Computed values

## (001) Ti2CN surface [Pmmn, #59], 18.1 Å film
PBEsol results
mean nearest-neighbour distance: 2.083 Å
slab thickness between the outermost nuclei: 16.53 Å
minimum distance between any two atoms: 1.992 Å

## ferroelectric LiNbO3 [R3c], (11-20) surface, 10.4 Å film
PBE results
mean nearest-neighbour distance: 1.884 Å
slab thickness between the outermost nuclei: 9.795 Å
minimum distance between any two atoms: 1.777 Å

## (100) yttrium nickel borocarbide surface [I4/mmm, #139], 3.5 Å film
PBE results
mean nearest-neighbour distance: 1.809 Å
slab thickness between the outermost nuclei: 1.935 Å
minimum distance between any two atoms: 1.472 Å

## (11-20) Mg2PCl surface [P-6m2, #187], 13.4 Å film
r2SCAN results
mean nearest-neighbour distance: 2.540 Å
slab thickness between the outermost nuclei: 11.68 Å
minimum distance between any two atoms: 2.445 Å

## (010) FeNiB surface [Ima2, #46], 10.0 Å film
PBEsol results
mean nearest-neighbour distance: 2.040 Å
slab thickness between the outermost nuclei: 9.037 Å
minimum distance between any two atoms: 1.898 Å

## (11-20) GeSiCSn surface [P3m1, #156], 5.6 Å film
PBEsol results
mean nearest-neighbour distance: 2.046 Å
slab thickness between the outermost nuclei: 4.672 Å
minimum distance between any two atoms: 1.771 Å

## (100) orthorhombic iridium monosilicide surface, 5.6 Å film
PBE results
mean nearest-neighbour distance: 2.357 Å
slab thickness between the outermost nuclei: 4.662 Å
minimum distance between any two atoms: 2.352 Å

## AlInN2 [R3m], (11-20) surface, 8.2 Å film
PBEsol results
mean nearest-neighbour distance: 1.915 Å
slab thickness between the outermost nuclei: 7.030 Å
minimum distance between any two atoms: 1.809 Å

## (001) gallium-I surface, 11.2 Å film
PBEsol results
mean nearest-neighbour distance: 2.502 Å
slab thickness between the outermost nuclei: 8.922 Å
minimum distance between any two atoms: 2.485 Å

## (100) W2MoSi6 surface [C2/m, #12], 11.7 Å film
PBEsol results
mean nearest-neighbour distance: 2.552 Å
slab thickness between the outermost nuclei: 10.26 Å
minimum distance between any two atoms: 2.509 Å

## (001) tin diselenide surface [Fd-3m, #227], 8.3 Å film
PBE results
mean nearest-neighbour distance: 2.684 Å
slab thickness between the outermost nuclei: 6.004 Å
minimum distance between any two atoms: 2.637 Å

## (110) Co2PtCu surface [Pmmm, #47], 6.3 Å film
PBEsol results
mean nearest-neighbour distance: 2.461 Å
slab thickness between the outermost nuclei: 4.295 Å
minimum distance between any two atoms: 2.377 Å

## (010) SnPbSTe surface [Cm, #8], 4.4 Å film
PBE results
mean nearest-neighbour distance: 2.741 Å
slab thickness between the outermost nuclei: 2.128 Å
minimum distance between any two atoms: 2.612 Å

## Zr3Al, (0001) thin film, about 10 Å thick, with Na for the outermost Zr
PBEsol results
mean nearest-neighbour distance: 2.960 Å
distance between the outermost atomic planes: 8.312 Å
substituent–host nearest-neighbor distance in the film: 3.121 Å

## (11-20) Ti3AlN4 surface [P3m1, #156], 4.8 Å film
PBEsol results
mean nearest-neighbour distance: 1.881 Å
slab thickness between the outermost nuclei: 3.369 Å
minimum distance between any two atoms: 1.809 Å

## (10-10) PdAu surface [R-3m, #166], 4.9 Å film
PBEsol results
mean nearest-neighbour distance: 2.687 Å
slab thickness between the outermost nuclei: 4.692 Å
minimum distance between any two atoms: 2.655 Å

## (100) TiTaGe2Si2 surface [C2, #5], 6.5 Å film
PBE results
mean nearest-neighbour distance: 2.596 Å
slab thickness between the outermost nuclei: 4.571 Å
minimum distance between any two atoms: 2.521 Å

## (100) Cs2ZrPAs surface [Immm, #71], 5.2 Å film
PBE results
mean nearest-neighbour distance: 2.888 Å
slab thickness between the outermost nuclei: 4.371 Å
minimum distance between any two atoms: 2.351 Å

## (11-20) Cu2SnBi surface [P-6m2, #187], 6.4 Å film
PBEsol results
mean nearest-neighbour distance: 2.602 Å
slab thickness between the outermost nuclei: 4.533 Å
minimum distance between any two atoms: 2.491 Å

## SrPd2BiP [I4mm], (110) surface, 4.4 Å film
r2SCAN results
mean nearest-neighbour distance: 2.529 Å
slab thickness between the outermost nuclei: 3.702 Å
minimum distance between any two atoms: 2.297 Å

## (001) NaCl-type scandium bismuthide surface, 18.0 Å film
PBEsol results
mean nearest-neighbour distance: 2.939 Å
slab thickness between the outermost nuclei: 15.20 Å
minimum distance between any two atoms: 2.877 Å

## chalcopyrite CuGaSe2 [I-42d], (110) surface, 12.0 Å film
PBE results
mean nearest-neighbour distance: 2.412 Å
slab thickness between the outermost nuclei: 10.78 Å
minimum distance between any two atoms: 2.346 Å

## SrSnP, (100) thin film, about 9 Å thick (on the ordered crystal's own axes), with Bi for the outermost Sn
PBEsol results
mean nearest-neighbour distance: 2.650 Å
distance between the outermost atomic planes: 6.588 Å
substituent–host nearest-neighbor distance in the film: 2.497 Å

## (100) B27 titanium monosilicide surface, 9.7 Å film
PBEsol results
mean nearest-neighbour distance: 2.441 Å
slab thickness between the outermost nuclei: 8.065 Å
minimum distance between any two atoms: 2.366 Å

## 1T-titanium diselenide, ultrathin sheet, 2 layers
r2SCAN+D3(BJ) results
mean nearest-neighbour distance: 2.548 Å
distance between the outermost atomic planes: 9.132 Å
average layer spacing d_avg: 6.080 Å

## (100) TaMo surface [Cmmm, #65], 8.1 Å film
PBE results
mean nearest-neighbour distance: 2.679 Å
slab thickness between the outermost nuclei: 6.295 Å
minimum distance between any two atoms: 2.622 Å

## sodium yttrium fluoride, (11-20) thin film, about 8 Å thick ({110} on the underlying cubic axes), with Tl for the outermost Y
LDA results
mean nearest-neighbour distance: 2.173 Å
distance between the outermost atomic planes: 6.033 Å
substituent–host nearest-neighbor distance in the film: 2.037 Å

## (100) ZnAuGe2 surface [Pmn2_1, #31], 6.0 Å film
PBE results
mean nearest-neighbour distance: 2.564 Å
slab thickness between the outermost nuclei: 4.874 Å
minimum distance between any two atoms: 2.501 Å

## (110) chalcopyrite InGaP2 surface, 8.0 Å film
PBEsol results
mean nearest-neighbour distance: 2.382 Å
slab thickness between the outermost nuclei: 6.655 Å
minimum distance between any two atoms: 2.314 Å

## (110) delta-hafnium nitride surface, 12.7 Å film
PBEsol results
mean nearest-neighbour distance: 2.188 Å
slab thickness between the outermost nuclei: 10.94 Å
minimum distance between any two atoms: 2.130 Å

## InTaO4, (001) film, about 8 Å thick, with Te for the outermost O
PBEsol results
mean nearest-neighbour distance: 2.136 Å
distance between the outermost atomic planes: 9.033 Å
substituent–host nearest-neighbor distance in the film: 2.698 Å

## (11-20) 1H-CaAlSi surface, 16.8 Å film
PBE results
mean nearest-neighbour distance: 2.697 Å
slab thickness between the outermost nuclei: 15.29 Å
minimum distance between any two atoms: 2.409 Å